Computed values

crystal; space group; case; method; remark; formation enthalpy [eV atom⁻¹]
tetragonal CaAl2Se4; I422, #97; -; PBEsol; -; -1.17
rhombohedral MgCu5; R32, #155; -; r2SCAN+rVV10; -; 0.01
Ca2Ti2S5O; Fmm2; -; HSE06; -; -1.86
K2CoF2Br2; C2/m; -; r2SCAN; -; -2.14
tetragonal Ni5Ga4Al; P4/mmm, #123; -; HSE06; doubtful: it includes the strain energy of another functional's geometry; -0.50
LaCoSb2; P4/nmm; -; WC; doubtful: it includes the strain energy of another functional's geometry; -0.63
orthorhombic AgInSbS4; Imma, #74; -; HSE06; -; -0.34
hexagonal MoRu2Co; P-6m2, #187; -; r2SCAN; -; 0.16
Pd2AuAg2In2; C2/m; -; optPBE-vdW; doubtful: it includes the strain energy of another functional's geometry; -0.20
monoclinic Sb4SeTe5; P2/m, #10; -; r2SCAN+rVV10; doubtful: it includes the strain energy of another functional's geometry; -0.16
rhombohedral Ti3Si4C7; R3m, #160; -; LDA; doubtful: it includes the strain energy of another functional's geometry; -0.11
trigonal CsScHgF6; P312, #149; -; HSE06; -; -3.02
tetragonal PrRuGe; P4/nmm, #129; -; PET-OMat-S (machine-learned potential); -; -0.64
BeCu2SiTe4; I-42m; -; r2SCAN+D3(BJ)-ATM; -; -0.17
tetragonal Cs2InCl5; I4mm, #107; -; r2SCAN; -; -1.87
tetragonal Rb2MgI4; I4/mmm, #139; -; PET-OMAD-S (machine-learned potential); -; -1.42
trigonal La10ZnAgPb6; P-31m, #162; -; r2SCAN+SOC; -; -0.71
MgBeSi2As3P; P1; -; r2SCAN; -; -0.34
HgZn4Te5; I-4m2; -; PBEsol; -; -0.34
orthorhombic BaAg2HfSe4; I222, #23; -; LDA; doubtful: it includes the strain energy of another functional's geometry; -0.93
hexagonal La3Ni2IrZn3; P-6, #174; -; LAK; doubtful: it includes the strain energy of another functional's geometry; -0.44
tetragonal SrCa4Mg; P4/mmm, #123; -; PET-MAD-S 1.6 (machine-learned potential); -; -0.01
CuNb2Se6; C2/m; sheet, 1 layer; optB88-vdW; doubtful: it includes the strain energy of another functional's geometry; -0.51
tetragonal Au5Sn4; I4/m, #87; -; HSE06; doubtful: it includes the strain energy of another functional's geometry; -0.01